Computed values

When Hf2Zr2CN (space group C2) is calculated with vdW-DF-cx, the density of states within about 0.4 eV of the Fermi level is 0.535 states/eV per atom.
When neutral V_Mg in cubic CMgY3 (space group Pm-3m) (40-atom supercell) is calculated with HSEsol, the density of states within about 0.4 eV of the Fermi level is 0.664 states/eV per atom.